Mg2ScRuO6 in #1 | DFT-r2SCAN | net moment 0.00 μB/atom
scheelite-type KTcO4 in #88 | r²SCAN+rVV10 | net moment 0.00 μB/atom
RbAcSiSe4 in #4 | r²SCAN+rVV10 | net moment 0.00 μB/atom
CsMn2PO in I4mm | r²SCAN+rVV10 | net moment 0.00 μB/atom
LaPTe in #11 | DFT-HSE06 | net moment 0.00 μB/atom
BaCaAlRuO6 in P1 | DFT-r2SCAN | net moment 0.00 μB/atom
Li3NbO4 in I-42m | DFT-r2SCAN | net moment 0.00 μB/atom
HgBr2 in #62 | r²SCAN+rVV10 | net moment 0.00 μB/atom